Calculated properties

In3MgSr(100) (I-4m2) (7.0-Å-thick slab) was studied in PBEsol (remark: doubtful), where its density of states within about 0.2 eV of the Fermi energy equals 0.703 states/eV per atom.
Within r²SCAN, FeTaGe(10-10) (P-62m) (5.4-Å-thick slab) is found to have a density of states within about 0.2 eV of the Fermi energy of 0.602 states/eV per atom, a spin polarisation of the electronic states near the Fermi level of -27.25 % and a largest on-site spin moment of 2.882 μB.
WTiSi4(001) (C2/m) (14.1-Å-thick slab) was studied in optPBE-vdW, where its density of states within about 0.2 eV of the Fermi energy equals 0.511 states/eV per atom.
GaAgSr2 (Amm2) was studied in MS0, where its density of states within about 0.2 eV of the Fermi energy equals 0.778 states/eV per atom and its mean Fermi speed equals 4.274 10⁵ m/s.
Ge3Si6C(11-20) (R3m) (7.5-Å-thick slab) was studied in optPBE-vdW (remark: doubtful: the cells may differ in a second way, such as a distortion that only some of them made, so their differences needn't come from the stated change), where its density of states within about 0.2 eV of the Fermi energy equals 0.215 states/eV per atom.
Within PBEsol, Sn2Al2La3(010) (Immm) (6.8-Å-thick slab) is found to have a density of states within about 0.2 eV of the Fermi energy of 1.071 states/eV per atom.
Within vdW-DF3-opt2, ordered Mg0.5Zn0.5Ag(110) (Fm-3m) (4.5-Å-thick slab) (remark: doubtful) is found to have a density of states within about 0.2 eV of the Fermi energy of 0.501 states/eV per atom.
Within HSE06, a (110) thin film of ordered Hf0.5Zr0.5Ag (t ≈ 7 Å, outermost Zr atoms replaced with Lu) is found to have a density of states within about 0.2 eV of the Fermi energy of 0.658 states/eV per atom.
Al2Co3Nb (P4/mmm) was studied in r²SCAN, where its density of states within about 0.2 eV of the Fermi energy equals 0.455 states/eV per atom.
Within r²SCAN, AlIn2(010) (Fddd) (9.7-Å-thick slab) (remark: doubtful) is found to have a density of states within about 0.2 eV of the Fermi energy of 0.378 states/eV per atom.
The (001) surface of Sr3AgIn (Cmcm) (11.3 Å film) was studied in HSE06 (remark: doubtful), where its density of states within about 0.2 eV of the Fermi energy equals 0.762 states/eV per atom.
Within r2SCAN+SOC, the (001) surface of V11Pt (Immm) (12.4 Å film) is found to have a density of states within about 0.2 eV of the Fermi energy of 1.125 states/eV per atom.